DFT (r2SCAN) gives hexagonal Ag3Y2LaF12 (space group No. 174) an enthalpy of formation of -3.38 eV/atom.
DFT (r2SCAN) gives tetragonal Tb4Gd3CaN8 (space group No. 139) a bulk modulus of 156 GPa.
DFT-PBEsol gives trigonal Zn2MgN2 (space group No. 164) a bulk modulus of 141 GPa.
DFT (r2SCAN) gives triclinic Mo11K24O45 (space group No. 1) a computed band-gap energy of 0.83 eV.
r2SCAN+U gives rhombohedral Ni15Y15PbTlO56 (space group No. 166) a computed band-gap energy of 0.93 eV.
r2SCAN+rVV10 gives Cs2Sn2S3 (space group C2/c) an enthalpy of formation of -0.94 eV/atom.
DFT (r2SCAN) predicts that orthorhombic Ti10Si3B17 (space group No. 74) has a volume per atom of 9.3 Å³/atom.
DFT (r2SCAN) predicts that monoclinic HgRh2Mn (space group No. 11) has a volume per atom of 15.7 Å³/atom.